{"formula": "amorphous InGaZnO₄ cooled from the melt at 3 K/ps", "case": "O atom (bonded to 2 Ga and 2 Zn; to 1 In, 2 Ga and 1 Zn without the defect; 3.67 Å from the defect) at interstitial H (charge +1; as a hydroxyl; nearest metals In at 2.6 Å, Zn at 2.6 Å, In at 2.6 Å, Ga at 2.7 Å and Zn at 2.9 Å)", "xc": "DFT-r2SCAN", "remark": "not checked against measurements; a learned potential made the glass; includes a lasting rearrangement of the glass; without the cell's charged background, about 0.2 eV higher per unit of positive charge; with the core hole its sign may differ", "initial-state O 1s core-level shift (CLS) from the mean O binding energy in the defect-free film [eV]": 0.14, "ΔE_B(O 1s, initial state) with respect to the same site in the defect-free cell [eV]": 0.13}